crystal	system	method	remark	result	experimental value
Dy/GaAs(110) contact	-	r²SCAN with HSE06 band edges	this method failed a lab check: a barrier's change between two contacts on one III–V crystal; this method failed a lab check: a barrier's change between two nitrides or other such compounds on Si or Ge; 4f levels left out	n-type Schottky barrier 0.55 eV; p-type Schottky barrier 0.67 eV	Dy on GaAs: Schottky barrier for electrons 0.85 eV (single crystal, (100) face, n-type, I-V)
PtCoO₂(0001)/KH(100) stack	-	r²SCAN+rVV10 with HSE06 band edges	this method failed a lab check: a barrier's change between two metals on one substrate	n-type Schottky barrier 1.15 eV; p-type Schottky barrier 3.36 eV	-
Pmmn Cu3Sn(100) on Cmc21 Gd3GaO6(110)	-	r²SCAN+rVV10 with HSE06 band edges	this method failed a lab check: a barrier's change between two metals on one substrate; 4f levels left out	n-type Schottky barrier 2.25 eV; p-type Schottky barrier 3.08 eV	-
ML MoSSe (S side down) contacted by Ru(10-11)	-	r²SCAN+rVV10 with HSE06 band edges	this method failed a lab check: a barrier's change between two contacts, against spectra	n-type Schottky barrier 0.756 eV; p-type Schottky barrier 1.191 eV	-
LuRh₂(110)/AlSb(110) stack	-	r²SCAN+rVV10 with HSE06 band edges	this method failed a lab check: a barrier's change between two metals on one substrate	n-type Schottky barrier 0.97 eV; p-type Schottky barrier 0.59 eV	-
C in place of Si at the interface of PdSi(001) on Si(111)	1.3×10¹⁴ per cm²	r²SCAN	another sort of site lies lower; an idealized interface; this method failed its lab check	n-type Schottky barrier height 0.54 eV; Schottky barrier height to p-type material, φBp 0.24 eV	-
Ta₂Co/β-Ga₂O₃(001) contact	-	r²SCAN with HSE06 band edges	this method failed its lab check	n-type Schottky barrier -0.02 eV; p-type Schottky barrier 4.20 eV	-
Sc₃RuC₄/AlGaN₂(10-10) contact	-	r²SCAN with HSE06 band edges	this method failed its lab check	n-type Schottky barrier 1.92 eV; p-type Schottky barrier 2.27 eV	-
LaSi/3C-SiC(100) contact	-	r²SCAN with HSE06 band edges	this method failed its lab check	n-type Schottky barrier 0.37 eV; p-type Schottky barrier 1.85 eV	-
tetragonal MoO₂(001)/LiCl(100) stack	-	r²SCAN+rVV10 with HSE06 band edges	this method failed a lab check: a barrier's change between two metals on one substrate	n-type Schottky barrier 3.99 eV; p-type Schottky barrier 3.91 eV	-
NiAl(110) deposited on ScN(001)	-	r²SCAN+rVV10 with HSE06 band edges	-	n-type Schottky barrier -0.15 eV	-
Mg/AlGaN₂(000-1) contact	-	r²SCAN with HSE06 band edges	this method failed its lab check	n-type Schottky barrier 2.55 eV; p-type Schottky barrier 1.64 eV	-
ScIn₃/Ga₂AsP(110) contact	-	r²SCAN with HSE06 band edges	this method failed its lab check	n-type Schottky barrier 1.00 eV; p-type Schottky barrier 0.81 eV	-
ScIn3 on CdZnTe2(001)	-	r²SCAN with HSE06 band edges	this method failed its lab check	n-type Schottky barrier 0.40 eV; p-type Schottky barrier 1.07 eV	-
Fe(110) deposited on SrO(001)	-	r²SCAN+rVV10 with HSE06 band edges	-	n-type Schottky barrier 1.89 eV	-
Fm-3m Pt(110) on F-43m AlP(110)	-	r²SCAN+rVV10 with HSE06 band edges	this method failed a lab check: a barrier's change between two metals on one substrate	n-type Schottky barrier 0.84 eV; p-type Schottky barrier 1.43 eV	-
Sc₅Si₃/4H-SiC(000-1) contact	-	r²SCAN with HSE06 band edges	this method failed its lab check	n-type Schottky barrier 1.17 eV; p-type Schottky barrier 1.96 eV	-
monolayer ZrS2 on Au(100)	-	r²SCAN+rVV10 with HSE06 band edges	this method failed a lab check: a barrier's change between two contacts, against spectra	n-type Schottky barrier 0.357 eV; p-type Schottky barrier 1.629 eV	-
V₃Sb(110)/AlP(110) stack	-	r²SCAN+rVV10 with HSE06 band edges	this method failed a lab check: a barrier's change between two metals on one substrate	n-type Schottky barrier 0.57 eV; p-type Schottky barrier 1.70 eV	-
CoIn₂/β-Ga₂O₃(100) contact	-	r²SCAN with HSE06 band edges	this method failed its lab check	n-type Schottky barrier 0.33 eV; p-type Schottky barrier 3.85 eV	-
CuAl(11-2)/AlSb(110) stack	-	r²SCAN+rVV10 with HSE06 band edges	this method failed a lab check: a barrier's change between two metals on one substrate	n-type Schottky barrier 0.97 eV; p-type Schottky barrier 0.59 eV	-
Sb(0001) deposited on ThO₂(111)	-	r²SCAN+rVV10 with HSE06 band edges	-	n-type Schottky barrier 3.38 eV	-
IrO₂(110)/Ag₂ZnSiS₄(010) stack	-	r²SCAN+rVV10 with HSE06 band edges	this method failed a lab check: a barrier's change between two metals on one substrate	n-type Schottky barrier 1.92 eV; p-type Schottky barrier 1.06 eV	-
amorphous Lu0.7Mg0.3O1.35 on 4H-SiC	-	r²SCAN with hybrid band edges	a learned potential made the glass; this method failed a lab check: barrier for electrons	ΔEc (barrier for electrons) -0.01 eV	-